First-principles data

Q: What does HSE give for the complex formed by a C atom occupying an O lattice site and a Hf atom occupying a Si lattice site in α-quartz SiO2 [P3221, no. 154] (remark: C_O–Hf_Si(+2) may not be converged; the host may rearrange around C_O–Hf_Si(+2))?
A: The binding energy (positive if they attract) (C_O(+2) + Hf_Si(0) → C_O–Hf_Si(+2)) is 1.14 eV.

Task: estimate the r2SCAN with HSE06 band edges result for Cl on O's site in K2TiO3 [Cmcm] (site 4c at 0 0.84 0.25).
Answer: emission width at 300 K (hole capture at charge 0) 0.68 eV